Simulation summary

Task: estimate the r2SCAN result for Rh2Zn5Ga [Pbam].
Answer: average Bader volume per Rh atom 17.4 Å3, average Bader volume per Zn atom 12.4 Å3 and average Bader volume per Ga atom 12.5 Å3

Q: What does r2SCAN give for Rh₂In₃ [Immm, No. 71]?
A: The Rh 4d projected DOS at the Fermi level (states/eV per Rh atom) is 0.47, the In 5s projected DOS at the Fermi level (states/eV per In atom) is 0.059 and the In 5p projected DOS at the Fermi level (states/eV per In atom) is 0.23.

Task: estimate the HSE06 result for Rb₂InTiI₆ [P1̄, No. 2].
Answer: calculated band gap 1.71 eV

Q: What does r²SCAN+rVV10 give for C10H9CuN3O6PV [P-1]?
A: The stiffness matrix element C24 is 2.7 GPa, the stiffness matrix element C25 is 1.5 GPa, the stiffness matrix element C26 is 6.5 GPa, the stiffness matrix element C34 is -1.9 GPa, the stiffness matrix element C35 is 6.7 GPa and the stiffness matrix element C36 is 2.1 GPa.

Task: estimate the r2SCAN result for ScPdZnGa [F4̄3m, No. 216].
Answer: mean Bader effective charge QB of Sc 1.46 e, mean Bader effective charge QB of Pd -1.00 e, mean Bader effective charge QB of Zn -0.14 e and mean Bader effective charge QB of Ga -0.32 e

Task: estimate the r²SCAN+rVV10 result for HfZr₂S₆ [C2/m, No. 12].
Answer: spin-orbit-corrected cohesive energy E_coh 5.84 eV atom⁻¹

Q: What does r2SCAN give for Sc₂ZrZn₅ [I4/mmm, No. 139]?
A: The product of resistivity and electron mean free path along the least favourable axis is 24.8 ×10⁻¹⁶ Ω m² and the spin polarisation of the current is -16 %.

Task: estimate the r2SCAN result for NaMg₃(CO₃)₄ [R32, No. 155].
Answer: saturation magnetisation μ_0M_s 0.057 T and DOS spin polarization at EF -100 %

Q: What does r2SCAN give for YbOSe [P4/nmm, No. 129]?
A: The magnetic moment is 0.22 μB per atom.

Q: What does r2SCAN give for La3Rh2Ge3 [Cmcm]?
A: The La 5d projected DOS at the Fermi level (states/eV per La atom) is 0.55, the La 4f projected DOS at the Fermi level (states/eV per La atom) is 0.080, the Rh 4d projected DOS at the Fermi level (states/eV per Rh atom) is 0.51, the Ge 4s projected DOS at the Fermi level (states/eV per Ge atom) is 0.025 and the Ge 4p projected DOS at the Fermi level (states/eV per Ge atom) is 0.50.

Task: estimate the r²SCAN+rVV10 result for K₃NpBr₆ [P2₁/c, No. 14].
Answer: closest Np–Br contact distance 2.89 Å and closest K–Br contact distance 3.18 Å

Task: estimate the r2SCAN result for Y7Cu3 [P63mc].
Answer: cell volume per atom 26.6 Å³ per atom